First-principles data

r²SCAN+rVV10 with HSE06 band edges gives Eu_Al in zinc-blende AlSb (at the defect's most favorable μ limit) an E_form (EF at midgap) of 2.28 eV.
r²SCAN+rVV10 with HSE06 band edges predicts that Al on Zn's site in Cu2ZnGeTe4 in I-4 (in the growth that favours it most) (remark: further charges may be stable) has an E_form (EF at midgap) of 0.32 eV.